Calculated properties

Task: estimate the ωB97M-V//ωB97X-D3(BJ) result for the gas-phase ion-pair formation e⁻ + MnEt(CO)4 → Mn(CO)4⁻ + C2H5⁺ + e⁻ (remark: not checked against measurements; far from the other functionals).
Answer: reaction threshold energy from thermochemistry at 0 K 8.72 eV

Task: estimate the ωB97M-V//ωB97X-D3(BJ) result for the gas-phase dissociative ionization e⁻ + WCl5(NiPr2) → WCl5 + NiPr2⁺ (rearranged) + 2 e⁻ (remark: not checked against measurements).
Answer: reaction threshold energy from thermochemistry at 0 K 6.28 eV

Q: What does PBE0-D3(BJ)//ωB97X-D3(BJ) give for the gas-phase dissociative electron attachment e⁻ + MoO2(NH2)(iPr-amd) → MoO(NH2)(iPr-amd) + O⁻ (iPr-amd: N,N'-diisopropylacetamidinato) (remark: not checked against measurements)?
A: The reaction threshold energy from thermochemistry at 0 K is 4.29 eV.

Task: estimate the CCSD(T)//ωB97X-D3(BJ) result for Ta(vinyl)F4 + e⁻ → TaF4 + C2H3⁻ (gas-phase DEA) (remark: not checked against measurements).
Answer: reaction threshold energy from thermochemistry at 0 K 2.72 eV

Task: estimate the PBE0-D3(BJ)//ωB97X-D3(BJ) result for the gas-phase dissociative ionization e⁻ + MgPhCl → MgPh + Cl⁺ + 2 e⁻ (remark: not checked against measurements).
Answer: reaction threshold energy from thermochemistry at 0 K 17.66 eV

Q: What does ωB97M-V//ωB97X-D3(BJ) give for the WF4(NiPr2) + F⁻ channel of DEA to gaseous WF5(NiPr2) (remark: not checked against measurements)?
A: The reaction threshold energy from thermochemistry at 0 K is 0.99 eV.

Q: What does ωB97M-V//ωB97X-D3(BJ) give for the gas-phase dissociative ionization e⁻ + Nb(SiMe3)F4 → NbF4 + SiMe3⁺ + 2 e⁻ (remark: not checked against measurements)?
A: The reaction threshold energy from thermochemistry at 0 K is 8.09 eV.

Q: What does r2SCAN-D4//ωB97X-D3(BJ) give for the gas-phase dissociative electron attachment e⁻ + V(vinyl)4 → V(vinyl)3 + C2H3⁻ (remark: not checked against measurements)?
A: The reaction threshold energy from thermochemistry at 0 K is 1.76 eV.

Q: What does r2SCAN-D4//ωB97X-D3(BJ) give for the gas-phase dissociative electron attachment e⁻ + FeCpEt(CO)2 → FeCp(CO)2⁻ + C2H5 (remark: not checked against measurements; the double hybrid and the other functionals disagree)?
A: The reaction threshold energy from thermochemistry at 0 K is 0.21 eV.

Q: What does B2GP-PLYP-D3(BJ)//ωB97X-D3(BJ) give for the gas-phase dissociative ionization e⁻ + Mo(CO)4(py) → Mo(CO)3(py)⁺ + CO + 2 e⁻ (py: pyridine) (remark: not checked against measurements)?
A: The reaction threshold energy from thermochemistry at 0 K is 8.68 eV.

Q: What does ωB97M-V//ωB97X-D3(BJ) give for the gas-phase ion-pair formation e⁻ + Ge(NMe2)2 → Ge(NMe2)⁻ + NMe2⁺ (rearranged) + e⁻ (remark: not checked against measurements; a ground state's spin is unsure)?
A: The reaction threshold energy from thermochemistry at 0 K is 8.36 eV.

Task: estimate the PBE0-D3(BJ)//ωB97X-D3(BJ) result for the gas-phase electron-impact dissociative ionization e + AsCl2(NiPr2) → AsCl(NiPr2)⁺ + Cl + 2e (remark: not checked against measurements).
Answer: reaction threshold energy from thermochemistry at 0 K 9.89 eV

Q: What does B2GP-PLYP-D3(BJ)//ωB97X-D3(BJ) give for the gas-phase dissociative electron attachment e⁻ + SbH2(NHtBu) → SbH(NHtBu) + H⁻ (remark: not checked against measurements)?
A: The reaction threshold energy from thermochemistry at 0 K is 2.05 eV.

Task: estimate the PBE0-D3(BJ)//ωB97X-D3(BJ) result for the gas-phase dissociative ionization e⁻ + In(OH)(Me-amd)2 → In(OH)(Me-amd)⁺ + Me-amd + 2 e⁻ (Me-amd: N,N'-dimethylacetamidinato) (remark: not checked against measurements).
Answer: reaction threshold energy from thermochemistry at 0 K 9.26 eV

Task: estimate the B2GP-PLYP-D3(BJ)//ωB97X-D3(BJ) result for the gas-phase dissociative ionization e⁻ + CoH(iPr-amd) → CoH + iPr-amd⁺ (rearranged) + 2 e⁻ (iPr-amd: N,N'-diisopropylacetamidinato) (remark: not checked against measurements; spin-contaminated; an electronic state is unsure).
Answer: reaction threshold energy from thermochemistry at 0 K 9.62 eV

Task: estimate the CCSD(T)//ωB97X-D3(BJ) result for the gas-phase dissociative electron attachment e⁻ + Ni(CO)(PH3) → Ni(PH3)⁻ (as loosely held pieces) + CO (remark: not checked against measurements; some of this molecule's thresholds have a large triples correction).
Answer: reaction threshold energy from thermochemistry at 0 K 2.16 eV